First-principles data

| Compound | Symmetry | Functional | Result |
|---|---|---|---|
| Y₃ZnAl₃Sn₂ | P-62m | DFT (r2SCAN) | bulk elastic modulus 76 GPa |
| NaSrCuS₂ | P2/c | DFT (r2SCAN) | average partial charge on sodium by Bader partitioning 0.84 e; average partial charge on strontium by Bader partitioning 1.56 e; average partial charge on copper by Bader partitioning 0.22 e; average partial charge on sulfur by Bader partitioning -1.31 e |
| Ce₃Cu₄Ge₄ | Immm | DFT (r2SCAN) | heat of formation -0.61 eV atom⁻¹ |
| Y₂MnCrO₆ | P2₁/c | r2SCAN+U shifted to the HSE06 gap | principal refractive index at 589 nm (10° from a) 2.17; n(589 nm) at 11° from c 2.41; index of refraction along b at a wavelength of 589 nm 2.45 |
| Ba3SrPt8 | R3m | DFT (r2SCAN) | unscreened plasma energy of the conduction electrons 3.50 eV; lowest volume plasmon energy Ep 11.72 eV; opaque-surface solar absorptance α_sol 46 %; T_vis of a 10 nm film 20 %; hyperbolic spectral bandwidth Δ(ħω) 0.00 eV; mean imaginary dielectric constant ε₂ due to interband transitions at wavelengths of 800 to 2500 nm 22 |
| Sr₄Y₂Fe₆O₁₅ | Fmm2 | hybrid DFT (HSE06) | calculated band-gap energy 1.44 eV |
| Ca₃LaTe₄ | Cmmm | r2SCAN+rVV10 | DOS(EF) (with SOC) 0.29 per eV per atom |
| TlCuOsO₅ | C2/c | hybrid DFT (HSE06) | calculated E_gap with SO coupling 0.00 eV |